| Crystal | Symmetry | Functional | Remark | Formation enthalpy [eV per atom] |
|---|---|---|---|---|
| trigonal ZrTiVN$_3$ | P312 | PBEsol | - | -1.40 |
| cubic TiPdPtGa | F$\bar{4}$3m | RPA@PBEsol | doubtful: it includes the strain energy of another functional's geometry | -0.78 |